DFT results

ordered Mg0.4Zn0.6O (space group Cm, #8) (uniaxially strained by +1% along [100]) was studied in mBJ, where its calculated VBM–CBM gap equals 3.40 eV. Measurements on Mg0.4Zn0.6O (alloy, wurtzite, P63mc) find an optical gap of 4.35 eV (film, 298 K, approximate, excitonic absorption edge, barrier layers, optical transmittance).